monoclinic calcium tungstate (CaWO₄) (P2/c) / r²SCAN / energy of formation: -2.84 eV per atom [measured: CaWO4 (scheelite, I41/a): formation enthalpy -1645.2 kJ/mol (298.15 K)]
tetragonal PdBaSiGe₂ (I4mm) / r²SCAN / energy of formation: -0.55 eV per atom
hexagonal Ir₃SrB₂ (P6/mmm) / HSE06 / energy of formation: -0.64 eV per atom
γ-CuBr (F-43m) / LDA / energy of formation: -0.47 eV per atom [measured: formation enthalpy -25 kcal/mol (298 K)]
tetragonal Zn₂La₃Sr (P4/mmm) / WC (remark: doubtful: it includes the strain energy of another functional's geometry) / energy of formation: -0.13 eV per atom
PtRhIn2 (P4/mmm) / HSE06 / energy of formation: -0.61 eV per atom
triclinic AsS₅F (P1) / HSE06+D3(BJ) / energy of formation: -0.46 eV per atom
Pt5In (P-62m) / PET-OMAD-S (machine-learned potential) / energy of formation: -0.18 eV per atom
monoclinic PbSn₂Si (C2) / rev-vdW-DF2 / energy of formation: 0.21 eV per atom
orthorhombic ZrLaC (Pmmn) / SG4 / energy of formation: -0.43 eV per atom
monoclinic Ge₂SSeTe₂ (C2) / r²SCAN (remark: doubtful: it includes the strain energy of another functional's geometry) / energy of formation: -0.17 eV per atom
triclinic Tl₄H₄TeSe₃ (P1) / r²SCAN+D3(BJ) / energy of formation: -0.12 eV per atom
L10 PdNi (P4/mmm) / mBEEF (remark: doubtful) / energy of formation: 0.06 eV per atom
Hf2CrMn2Fe (C2/m) / rVV10 (remark: doubtful: it includes the strain energy of another functional's geometry) / energy of formation: -0.24 eV per atom
SnPb4Se2Te3 (R3m) / AM05 (remark: doubtful: it includes the strain energy of another functional's geometry) / energy of formation: -0.46 eV per atom
rhombohedral CaAg₂GeCl₆ (R3) / revTPSS (remark: doubtful: it includes the strain energy of another functional's geometry) / energy of formation: -1.09 eV per atom